Computed values

formula  symmetry  case  functional  remark  result
La-doped HfO<sub>2</sub>/SiO<sub>2</sub>/Si(001)  -  O atom (bonded to 2 Si at 1.61 to 1.69 Å with an angle of 134°; 3.5 Å from the defect's centre; 0.9 Å into the amorphous SiO2 from the Si/SiO2 interface at the channel's lower face) at a Si dangling bond (backed by three Si) (charge -1; 0.4 Å into the Si from the Si/SiO2 interface at the channel's lower face) in a stack  r2SCAN ΔSCF on HSE06 geometries  atoms' shifts narrowly missed their lab check; one small model of the interface  O 1s binding energy shift with respect to the same atom without the defect -0.48 eV
TiN(001)/a-ZrO<sub>2</sub>/TiN(001) stack  -  O atom (bonded to 3 Zr at 2.06 to 2.21 Å; 4.3 Å into the amorphous ZrO2 from the electrode's outer plane) in a stack  LAK ΔSCF on r2SCAN geometries  atoms' shifts narrowly missed their lab check; one small model of the interface; the stack has a lower, rebuilt form; the shift's zero is unsure by a few tenths of an eV  ΔE<sub>B</sub>(O 1s) relative to the a-ZrO<sub>2</sub> average taken 3–5.5 Å from the metal electrode 0.14 eV
non-crystalline In-Zn oxide of metal composition In:Zn = 1:2  -  O atom (of a hydroxyl; neighbours In at 2.11 Å (which has 4 O), In at 2.18 Å (6 O); H at 0.992 Å; 0.99 Å from the defect) at an O vacancy holding two H (charge +2; as one H on metal and a hydroxyl; the missing O was bonded to 2 In and 2 Zn; nearest metals Zn at 1.9 Å, In at 2.0 Å, In at 2.3 Å, Zn at 3.0 Å and Zn at 3.5 Å)  HSE06 ΔSCF on r2SCAN geometries  a learned potential made the glass; without the cell's charged background, about 0.2 eV higher per unit of positive charge  O 1s core-level binding energy shift relative to the O average in the defect-free film 1.13 eV
melt-quenched amorphous InGaZnO<sub>4</sub> (quench rate 270 K/ps)  -  O atom (neighbours Ga at 1.89 Å (which has 4 O), Ga at 1.97 Å (4 O), In at 2.16 Å (4 O); 2.27 Å from the defect) at an O vacancy (charge +2; the missing O was bonded to 2 In and 1 Ga; nearest metals Ga at 2.1 Å, In at 2.4 Å, In at 2.8 Å, Ga at 3.5 Å and In at 3.8 Å)  LAK ΔSCF on r2SCAN geometries  not checked against measurements; a learned potential made the glass; includes a lasting rearrangement of the glass; without the cell's charged background, about 0.2 eV higher per unit of positive charge  O 1s core-level binding energy shift relative to the O average in the defect-free film 1.12 eV
amorphous SiO<sub>2</sub> on (-201) β-Ga<sub>2</sub>O<sub>3</sub>  -  O atom (bonded to 2 Si at 1.61 to 1.63 Å with an angle of 170°; 1.4 Å into the amorphous SiO2 from the interface) in a stack  HSE06 ΔSCF  atoms' shifts narrowly missed their lab check; one small model of the interface; includes this model's interface dipole  O 1s core-level shift (CLS) referenced to the mean binding energy within the β-phase Ga<sub>2</sub>O<sub>3</sub> 1.45 eV
amorphous InGaZn<sub>4</sub>O<sub>7</sub> with an amorphous Al<sub>2</sub>O<sub>3</sub> overlayer  -  O atom (bonded to 1 Al at 1.71 Å and 2 Zn at 1.90 to 1.93 Å; 4.3 Å from the defect's centre; 0.1 Å into the amorphous Al2O3 from the interface) at an O vacancy with 2 N in place of 2 O beside it (charge 0; 1.3 Å into the amorphous Al2O3 from the interface) in a stack  r2SCAN ΔSCF on HSE06 geometries  atoms' shifts narrowly missed their lab check; one small model of the interface; includes a wider rearrangement of the stack; atoms move off their sites; includes this model's interface dipole  O 1s core-electron binding energy shift (ΔCEBE), zeroed at the interior average of the amorphous InGaZn<sub>4</sub>O<sub>7</sub> film without the defect -0.50 eV
amorphous 2:1:2 indium-gallium-zinc oxide  -  O atom (neighbours In at 2.11 Å (which has 5 O), In at 2.18 Å (6 O), In at 2.18 Å (6 O), In at 2.46 Å (6 O)), defect-free quenched configuration #2  r2SCAN ΔSCF  not checked against measurements; a learned potential made the glass  O 1s core-level binding energy shift relative to the O average in the defect-free film -0.17 eV
amorphous In-Ga-Zn oxide (In:Ga:Zn = 3:1:2)  -  O atom (neighbours Ga at 1.90 Å (which has 4 O), Zn at 1.98 Å (4 O), In at 2.13 Å (5 O); 1.72 Å from the defect) at an O vacancy (charge +2; the missing O was bonded to 3 In and 1 Ga; nearest metals Ga at 2.2 Å, In at 2.3 Å, In at 2.4 Å, In at 2.5 Å and Zn at 3.2 Å)  HSE06 ΔSCF on r2SCAN geometries  not checked against measurements; a learned potential made the glass; without the cell's charged background, about 0.2 eV higher per unit of positive charge  O 1s core-level binding energy shift relative to the O average in the defect-free film 1.04 eV
Hf<sub>0.5</sub>Zr<sub>0.5</sub>O<sub>2</sub>/SiO<sub>2</sub> gate stack on Si(001)  -  O atom (bonded to 3 Zr at 2.12 to 2.35 Å and 1 Hf at 2.19 Å; 4.0 Å into the amorphous Hf0.5Zr0.5O2 from the SiO2/Hf0.5Zr0.5O2 interface nearest the channel's upper face) in a stack  PBEsol ΔSCF on HSE06 geometries  atoms' shifts narrowly missed their lab check; one small model of the interface; a final state kept from drawing electrons into an empty level; includes this model's interface dipole  ΔE<sub>B</sub>(O 1s) relative to the average inside the amorphous SiO<sub>2</sub> on the upper channel face -1.49 eV; initial-state contribution to the O 1s core-level shift relative to the mean line position inside the amorphous SiO<sub>2</sub> on the upper face of the channel -0.07 eV; screening contribution to the O 1s binding-energy shift, referenced to the average inside the amorphous SiO<sub>2</sub> on top of the channel -1.42 eV
Ru/a-HfO<sub>2</sub>/Ru junction with (0001)-oriented electrodes  -  O atom (bonded to 2 Hf at 1.96 to 2.03 Å with an angle of 112°; 4.9 Å into the amorphous HfO2 from the electrode's outer plane) in a stack  PBEsol ΔSCF on r2SCAN geometries  atoms' shifts narrowly missed their lab check; one small model of the interface; the stack has a lower, rebuilt form; the shift's zero is unsure by a few tenths of an eV  ΔE<sub>B</sub>(O 1s) relative to the a-HfO<sub>2</sub> average taken 3–5.5 Å from the metal electrode -0.89 eV; initial-state shift of the oxygen 1s binding energy from its average in the amorphous HfO<sub>2</sub> at distances of 3 to 5.5 Å from the metal -0.61 eV; screening contribution to the O 1s binding energy shift relative to the average at 3–5.5 Å from the metal in amorphous HfO<sub>2</sub> -0.28 eV
SiO<sub>2</sub> layer on the (001) surface of silicon  -  O atom (bonded to 2 Si at 1.61 to 1.63 Å with an angle of 144°; 3.9 Å from the defect's centre; 1.8 Å into the amorphous SiO2 from the interface) at a Si dangling bond (backed by three Si, a model of the Pb1 centre) with N in place of the Si (charge 0; 1.2 Å into the Si from the interface) in a stack  PBEsol ΔSCF on HSE06 geometries  atoms' shifts narrowly missed their lab check; one small model of the interface  O 1s core-electron binding energy shift (ΔCEBE), zeroed at the interior average of the amorphous SiO<sub>2</sub> film without the defect -0.64 eV; ΔE<sub>init</sub>(O 1s) relative to the mean binding energy inside defect-free a-SiO<sub>2</sub> -0.04 eV; final-state term in ΔE<sub>B</sub>(O 1s), taking the interior mean of the defect-free amorphous SiO<sub>2</sub> as zero -0.60 eV
HfO<sub>2</sub> layer on the (001) surface of germanium  -  O atom (bonded to 4 Hf at 2.07 to 2.28 Å; 4.4 Å into the amorphous HfO2 from the interface) in a stack  HSE06 ΔSCF  atoms' shifts narrowly missed their lab check; one small model of the interface  O 1s CLS vs. mean BE inside a-HfO<sub>2</sub> 0.27 eV
amorphous HfO2 between TiN(001) electrodes with 5.2 more O per nm²  -  O atom (bonded to 3 Hf at 2.03 to 2.23 Å; 2.6 Å from the defect's centre; 4.5 Å into the amorphous HfO2 from the electrode's outer plane) at an O vacancy (4.2 Å into the amorphous HfO2 from the electrode's outer plane) in a stack  r2SCAN ΔSCF  atoms' shifts narrowly missed their lab check; one small model of the interface; the stack has a lower, rebuilt form; includes a wider rearrangement of the stack; atoms move off their sites; the defect has rebonded away from its first site; the shift's zero is unsure by a few tenths of an eV  O 1s BE shift (reference: mean peak position in defect-free amorphous HfO<sub>2</sub>, 3–5.5 Å from the metal) 0.49 eV
amorphous SiO<sub>2</sub> with an amorphous HfO<sub>2</sub> overlayer  -  O atom (bonded to 3 Hf at 2.00 to 2.08 Å; 2.4 Å from the defect's centre; 5.1 Å into the amorphous HfO2 from the interface) at an O vacancy (charge 0; 5.5 Å into the amorphous HfO2 from the interface) in a stack  PBEsol ΔSCF on HSE06 geometries  atoms' shifts narrowly missed their lab check; one small model of the interface  O 1s binding energy shift with respect to the same atom without the defect 0.13 eV; ΔE<sub>B</sub>^initial(O 1s) vs. the same atom without the defect 0.23 eV; screening part of the defect-induced O 1s core-level shift (same atom, with vs. without the defect) -0.10 eV
bare (110)-oriented molybdenum surface  -  O atom (in CO; bonded to C, and to 2 Mo of the surface; one of 2 alike) of the adsorbed product of the step Co(C5H5)(CO)* → Co(C5H5)* + CO* (earlier: CoCp(CO)2 dissociates at its bond to CO), areal coverage of 0.89 per square nanometer  PBEsol ΔSCF on r2SCAN+rVV10 geometries  not checked against measurements; the product may have lower forms  core-level O 1s binding-energy shift (relative to O bonded to C in gaseous CoCp(CO)2, after adding the adsorbate-free surface's work function) -2.56 eV
amorphous Al2O3 on amorphous In3GaZn2O8  -  O atom (bonded to 1 N at 1.54 Å and 2 Al at 1.79 to 1.80 Å; bonded to the added N; 4.3 Å into the amorphous Al2O3 from the interface) at an O vacancy with added N (charge +1; 5.2 Å into the amorphous Al2O3 from the interface) in a stack  r2SCAN ΔSCF on HSE06 geometries  atoms' shifts narrowly missed their lab check; one small model of the interface; includes a wider rearrangement of the stack; includes this model's interface dipole  O 1s core-electron binding energy shift (ΔCEBE), zeroed at the interior average of the amorphous In<sub>3</sub>GaZn<sub>2</sub>O<sub>8</sub> film without the defect 2.27 eV
HfO<sub>2</sub> layer on the (001) surface of silicon  -  O atom (bonded to 4 Hf at 2.05 to 2.27 Å; 2.6 Å from the defect's centre; 4.4 Å into the amorphous HfO2 from the interface) at an O vacancy (charge 0; 4.2 Å into the amorphous HfO2 from the interface) in a stack  r2SCAN ΔSCF on HSE06 geometries  atoms' shifts narrowly missed their lab check; one small model of the interface  O 1s core-electron binding energy shift (ΔCEBE), zeroed at the interior average of the amorphous HfO<sub>2</sub> film without the defect 0.40 eV
hydroxylated wurtzite ZnO(0001), with 5.6 bridging OH per nm²  -  O atom (bonded to Mo, and to Zn of the surface) of intact adsorbed MoO2Cl2, coverage 0.92 per nm²  HSE06 ΔSCF on r2SCAN+rVV10 geometries  not checked against measurements; the slab has an unscreened polarization field; partly dissociated, with a bond stretched by over 18%; a bond of the surface opens  O 1s binding energy minus that of O bonded to Mo in gaseous MoO<sub>2</sub>Cl<sub>2</sub> -4.56 eV
non-crystalline In-Ga oxide of metal composition In:Ga = 3:1  -  O atom (of a hydroxyl; neighbours Ga at 1.90 Å (which has 3 O), In at 2.09 Å (6 O); H at 0.972 Å; 0.97 Å from the defect) at interstitial H (charge -1; as a hydroxyl; nearest metals Ga at 2.5 Å, In at 2.6 Å, In at 2.9 Å, Ga at 3.0 Å and In at 3.1 Å)  LAK ΔSCF on r2SCAN geometries  a learned potential made the glass; metals trap two of the electrons, and in HSE06 such forms are almost never as stable as charge +1; without the cell's charged background, about 0.2 eV higher per unit of positive charge  O 1s core-level binding energy shift relative to the O average in the defect-free film 1.68 eV
amorphous 4:1:1 indium-gallium-zinc oxide  -  O atom (of a hydroxyl; neighbours In at 2.16 Å (which has 6 O), Zn at 2.21 Å (5 O), In at 2.40 Å (5 O); H at 1.002 Å; 1.0 Å from the defect) at interstitial H (charge -1; as a hydroxyl; nearest metals In at 2.6 Å, In at 2.6 Å, Zn at 2.7 Å, In at 2.8 Å and In at 2.8 Å)  LAK ΔSCF on r2SCAN geometries  a learned potential made the glass; metals trap two of the electrons, and in HSE06 such forms are almost never as stable as charge +1; without the cell's charged background, about 0.2 eV higher per unit of positive charge  O 1s core-level binding energy shift relative to the O average in the defect-free film 0.53 eV
SiO<sub>2</sub> (amorphous, 4.1 surface OH per nm²)  -  O atom (in a molecule with no bond to the surface; bonded to C; accepting 2 H bonds from O) of intact adsorbed acetone, areal coverage of 0.69 per square nanometer  r2SCAN ΔSCF on r2SCAN+rVV10 geometries  not checked against measurements; one small patch, and a learned potential made the glass; the surface is metastable, as it has a lower form; at best metastable, as a reacted form is lower  core-level O 1s binding-energy shift (relative to O bonded to C in gaseous acetone) 0.76 eV; initial-state part of the O 1s shift (relative to O bonded to C in gaseous acetone) 1.76 eV; final-state (screening) part of the O 1s shift (relative to O bonded to C in gaseous acetone) -1.00 eV
amorphous 4:2:3 indium-gallium-zinc oxide  -  O atom (neighbours Ga at 1.89 Å (which has 4 O), Zn at 1.97 Å (4 O), In at 2.13 Å (5 O), In at 2.21 Å (5 O); 2.91 Å from the defect) at an O vacancy (charge +2; the missing O was bonded to 1 In, 1 Ga and 2 Zn; nearest metals Zn at 2.1 Å, In at 2.5 Å, Ga at 2.6 Å, Zn at 2.7 Å and Zn at 3.5 Å)  LAK ΔSCF on r2SCAN geometries  not checked against measurements; a learned potential made the glass; includes a lasting rearrangement of the glass; without the cell's charged background, about 0.2 eV higher per unit of positive charge  O 1s core-level binding energy shift relative to the O average in the defect-free film 1.39 eV
clean (100) surface of silicon with p(2×2) ordering of buckled dimers  -  O atom (bonded to H and C) of intact adsorbed hexafluoroacetylacetone (enol), areal coverage of 0.85 per square nanometer  PBEsol ΔSCF on r2SCAN+rVV10 geometries  not checked against measurements  core-level O 1s binding-energy shift (relative to O bonded to H and C in gaseous Hhfac) -2.55 eV
amorphous 10:1:1 indium-gallium-zinc oxide  -  O atom (neighbours In at 2.14 Å (which has 5 O), In at 2.17 Å (5 O), In at 2.22 Å (5 O), In at 2.31 Å (6 O); 2.76 Å from the defect) at an O vacancy holding one H (charge +1; as H on metal; the missing O was bonded to 2 In and 1 Ga; nearest metals Ga at 2.0 Å, In at 2.4 Å, In at 2.7 Å, In at 3.1 Å and In at 3.3 Å)  LAK ΔSCF on r2SCAN geometries  not checked against measurements; a learned potential made the glass; without the cell's charged background, about 0.2 eV higher per unit of positive charge  O 1s core-level binding energy shift relative to the O average in the defect-free film 0.24 eV
monoclinic hafnium oxide  -  Si<sub>Hf</sub>-H<sub>i</sub> pair, charge +1, atom: O with 1 H at 0.99 Å, 3 Hf at 2.18 to 2.31 Å and 1 O at 2.69 Å, 1.0 Å from the defect  HSE06 ΔSCF on r2SCAN geometries  such values missed their lab check  oxygen 1s core-electron binding energy minus its value at the same site in the defect-free lattice 1.51 eV; O 1s core-level binding energy shift relative to the average over O sites in the perfect crystal 1.77 eV
amorphous 2:3:1 indium-gallium-zinc oxide  -  O atom (neighbours Ga at 1.88 Å (which has 4 O), Zn at 1.94 Å (4 O), In at 2.33 Å (5 O); 1.53 Å from the defect) at an O vacancy (charge +2; the missing O was bonded to 2 In, 1 Ga and 1 Zn; nearest metals Ga at 1.7 Å, Zn at 2.1 Å, In at 2.4 Å, In at 2.5 Å and In at 3.5 Å)  LAK ΔSCF on r2SCAN geometries  not checked against measurements; a learned potential made the glass; includes a lasting rearrangement of the glass; without the cell's charged background, about 0.2 eV higher per unit of positive charge  O 1s core-level binding energy shift relative to the O average in the defect-free film 0.35 eV
amorphous 5:1:6 indium-gallium-zinc oxide  -  O atom (neighbours Zn at 1.95 Å (which has 5 O), Zn at 2.04 Å (5 O), In at 2.15 Å (5 O), In at 2.27 Å (5 O); 2.74 Å from the defect) at interstitial H (charge -1; as H on metal; nearest metals In at 1.8 Å, Zn at 2.2 Å, Zn at 2.5 Å, Zn at 3.2 Å and In at 3.3 Å)  r2SCAN ΔSCF  not checked against measurements; a learned potential made the glass; usually not the lowest form at this charge; without the cell's charged background, about 0.2 eV higher per unit of positive charge  O 1s core-level binding energy shift relative to the O average in the defect-free film -0.74 eV
bare (110)-oriented tungsten surface  -  O atom (in C8H8O2Ru; bonded to C, and to W of the surface; one of 2 alike) of reacted tricarbonyl(1,3-cyclohexadiene)ruthenium (split into C8H8O2Ru (on W) and CO (on W)), areal coverage of 0.88 per square nanometer  RPBE ΔSCF on r2SCAN+rVV10 geometries  not checked against measurements; other products may be lower  core-level O 1s binding-energy shift (relative to O bonded to C in gaseous Ru(chd)(CO)3, after adding the adsorbate-free surface's work function) -3.57 eV
heterostructure of Al<sub>2</sub>O<sub>3</sub> on 4H-SiC with (0001) substrate orientation  -  O atom (bonded to 3 Al at 1.78 to 1.81 Å; 1.7 Å into the amorphous Al2O3 from the interface at the C face (000-1) of 4H-SiC) in a stack  PBEsol ΔSCF on HSE06 geometries  atoms' shifts narrowly missed their lab check; one small model of the interface  O 1s CLS vs. mean BE inside a-Al<sub>2</sub>O<sub>3</sub> 0.20 eV; O 1s binding-energy shift in the initial-state approximation, referenced to the mean line inside the amorphous Al<sub>2</sub>O<sub>3</sub> layer 0.43 eV; O 1s binding-energy shift due to final-state effects (reference: average line inside the amorphous Al<sub>2</sub>O<sub>3</sub> film) -0.23 eV
β-Ga2O3  C2/m  Ge on Ga's site, charge +1, on the Ga site with 4 O at 1.84 to 1.87 Å, atom: O with 1 Ge at 1.77 Å and 2 Ga at 1.88 to 2.02 Å, 1.8 Å from the defect  r2SCAN ΔSCF  such values missed their lab check  oxygen 1s core-electron binding energy minus its value at the same site in the defect-free lattice 1.07 eV; O 1s core-level binding energy shift relative to the average over O sites in the perfect crystal 1.19 eV; initial-state O 1s binding-energy shift with respect to the corresponding site in the pristine crystal 1.09 eV; screening contribution to the O 1s binding-energy shift with respect to the corresponding site in the pristine crystal -0.02 eV
Si0.5Ge0.5(100)-(2×1), with one H on each dimer atom  -  O atom (in ClOS; bonded to S, and to Si of the surface) of reacted SOCl2 (split into ClOS (on Si) and Cl (on Ge)), coverage 0.82 per nm²  r2SCAN ΔSCF on r2SCAN+rVV10 geometries  not checked against measurements; one random arrangement of the alloy; other products may be lower  O 1s binding energy minus that of O bonded to S in gaseous SOCl<sub>2</sub> -2.25 eV; initial-state term of ΔE<sub>B</sub>(O 1s) relative to O attached to S in SOCl<sub>2</sub> gas -0.41 eV; O 1s BE shift due to final-state effects, referenced to O bound to S in SOCl<sub>2</sub> vapor -1.84 eV
nitrided SiO<sub>2</sub> layer on the basal faces of 4H-SiC  -  added O atom (bonded to 1 C at 1.37 Å and 1 Si at 1.58 Å with an angle of 143°; 0.5 Å into the 4H-SiC from the interface at the C face (000-1) of 4H-SiC) at interstitial O (charge 0; 0.5 Å into the 4H-SiC from the interface at the C face (000-1) of 4H-SiC) in a stack  PBEsol ΔSCF on HSE06 geometries  atoms' shifts narrowly missed their lab check; one small model of the interface; a lower structure may be missing; includes this model's interface dipole  O 1s core-electron binding energy shift (ΔCEBE), zeroed at the interior average of the amorphous SiO<sub>2</sub> film without the defect -0.22 eV; ΔE<sub>init</sub>(O 1s) relative to the mean binding energy inside defect-free a-SiO<sub>2</sub> 0.61 eV; final-state term in ΔE<sub>B</sub>(O 1s), taking the interior mean of the defect-free amorphous SiO<sub>2</sub> as zero -0.83 eV